Simulation summary

Task: estimate the TASK result for the (311) surface of MoO2 (Fm-3m) (8.9 Å film).
Answer: ionization potential 4.5 eV

Q: What does HSE06 hybrid DFT give for the (010) surface of SnGeTe3 (Ima2) (6.3 Å film)?
A: The calculated band gap is 0.0 eV.

Q: What does DFT-LDA give for a neutral As vacancy (next to 4 Sc and 2 Ti) in Sc4TiAs5 (I4/m) (40-atom cell, from the pure elements) (remark: doubtful: it includes the strain energy of another functional's geometry)?
A: The defect formation energy is 3.4 eV.

Task: estimate the r2SCAN meta-GGA result for Ca2GeP2 (Cmc21, #36).
Answer: hole mass (harmonic mean over directions) 0.267 m_e

Task: estimate the r²SCAN+SOC result for FeAl6Si2 (P-62m, #189).
Answer: density of states within about 0.4 eV of the Fermi level 0.347 states/eV per atom

Q: What does HSE06 hybrid DFT give for a Ruddlesden-Popper Ba2ZrO4(100) slab (10.4 Å thick layer)?
A: The mean distance to the nearest neighbour is 2.229 Å, the distance between the film's outermost nuclei is 8.436 Å and the shortest distance between two atoms is 1.983 Å.

Task: estimate the PET-OMAD-S (machine-learned potential) result for In4B4P2Sb5As (Fmm2, #42).
Answer: bulk modulus 72 GPa

Task: estimate the HISS result for SnGeSe2 (P21/c).
Answer: mean electron mass 0.28 electron masses

Task: estimate the DFT (PBEsol) result for a neutral tin-on-manganese antisite (Sn_{Mn}) in CuMnSnSe4 (Imma, #74) (28-atom supercell).
Answer: density of states within about 0.4 eV of the Fermi level 0.331 states/eV per atom, spin polarisation near the Fermi level -18.66 %, net spin moment of the cell 7.582 μB and largest spin moment on one atom 3.601 μB

Q: What does r2SCAN meta-GGA give for a Ti5Te4(101) slab (I4/m, #87) (13.8 Å thick layer)?
A: The calculated band gap is 0.0 eV.

Task: estimate the rVV10 result for chromium-site lutetium (Lu_{Cr}) in MoSi2-type Cr2Al (substituted fraction x = 1/18).
Answer: substitution energy 2.4 eV

Task: estimate the r2SCAN meta-GGA result for Nb2FeB2 (P4/mbm, #127).
Answer: net moment 0.4 μB per atom

Q: What does WC give for a neutral zirconium vacancy (V_{Zr}) (site 3 of 3) in Zr5S8 (C2/m, #12) (26-atom supercell)?
A: The density of states within about 0.4 eV of the Fermi level is 0.342 states/eV per atom.

Q: What does DFT (PBEsol) give for Ga2Al2BP5 (Cm, #8)?
A: The onset of strong absorption (10 per μm) is 2.976 eV, the reflectance at 589 nm is 32.61 %, the refractive index at 589 nm is 3.661, the extinction coefficient at 589 nm is 0.063, the refractive index at 193 nm is 1.296 and the extinction coefficient at 193 nm is 2.878.

Task: estimate the SG4 result for BaCu2Si (P63/mmc, #194).
Answer: density of states within about 0.2 eV of the Fermi level 0.401 states/eV per atom

Task: estimate the SG4 result for gallium-site zinc (Zn_{Ga}) (4-fold site) in Ba2CuGa3Ge4 (C222, #21) (substituted fraction x = 1/9).
Answer: density of states within about 0.4 eV of the Fermi level 0.303 states/eV per atom

Q: What does HSE12 give for the (110) surface of Ti4VPd3 (P4/mmm) (6.1 Å film)?
A: The density of states within about 0.2 eV of the Fermi level is 0.562 states/eV per atom.

Task: estimate the DFT-LDA result for the (001) surface of CdAs2 (P41212) (20.6 Å film) (remark: doubtful: it includes the strain energy of another functional's geometry).
Answer: surface energy 0.4 J/m²

Task: estimate the DFT (PBEsol) result for ScGa3Al2N6 (P2, #3) (remark: doubtful: it relaxed to a cell whose proportions differ from the given one's by over 8%).
Answer: volume 12 Å³ per atom

Q: What does DFT (PBEsol) give for the (100) surface of MgZn2S3 (Cmc21) (11.6 Å film)?
A: The calculated smallest direct gap is 2.869 eV.

Task: estimate the r2SCAN meta-GGA result for the (010) surface of Hf3Ti2C5 (Immm) (6.8 Å film).
Answer: surface energy 1.8 J/m²

Q: What does PET-OMat-S (machine-learned potential) give for SrRhNiGa2 (I-4m2, #119)?
A: The shear modulus (Hill average) is 32.64 GPa, the Young's modulus (Hill average) is 84.64 GPa, the elastic constant C11 is 110.7 GPa, the elastic constant C12 is 49.44 GPa, the elastic constant C13 is 56.11 GPa and the elastic constant C33 is 83.31 GPa.

Q: What does r2SCAN meta-GGA give for MgY2Pd3Al4 (P-4m2, #115)?
A: The density of states within about 0.4 eV of the Fermi level is 0.552 states/eV per atom.

Q: What does r²SCAN+rVV10 give for a molybdenum substitutional (Mo_{Se}) in trigonal Se (5.56% Mo substitution)?
A: The net spin moment of the cell is 2.052 μB and the largest spin moment on one atom is 1.520 μB.

Task: estimate the DFT (PBEsol) result for TaNb2VN4 (P3m1, #156).
Answer: volume 10 Å³ per atom

Task: estimate the PET-OMat-S (machine-learned potential) result for a Rb2CdO2(001) slab (Pbcn, #60) (9.4 Å thick layer).
Answer: surface energy 0.3 J/m²

Q: What does r2SCAN meta-GGA give for a neutral Mg-on-Te antisite (site 4 of 4) in Mg2Zn5Te7 (Imm2) (28-atom cell, from the pure elements)?
A: The defect formation energy is 3.6 eV.

Task: estimate the HSE06 hybrid DFT result for a TaSi(001) slab (P213, #198) (5.0 Å thick layer).
Answer: calculated band gap 0.0 eV

Q: What does DFT (PBEsol) give for Ca3Ga2P4 (C2/c)?
A: The energy of formation is -0.9 eV per atom.

Q: What does vdW-DF give for a neutral nitrogen vacancy (V_{N}) (site 4 of 4) in Y2InAlN4 (Pm, #6) (32-atom supercell) (remark: doubtful: the moment doesn't fit the electron count, so bands are partly filled on this k-mesh)?
A: The net spin moment of the cell is 0.854 μB and the largest spin moment on one atom is 0.108 μB.

Task: estimate the HSE06 hybrid DFT result for a neutral Ca vacancy in CaNb2O6 (C2/m) (36-atom cell, from the pure elements) (remark: doubtful: it includes the strain energy of another functional's geometry).
Answer: defect formation energy 12.7 eV

Q: What does HSE06+D3 give for BaPb3O4 (Pm, #6) (remark: doubtful: the cell and its end members may not have kept one structure)?
A: The energy of mixing from PbO and BaO in the Pbcm structure is -34.95 meV/atom.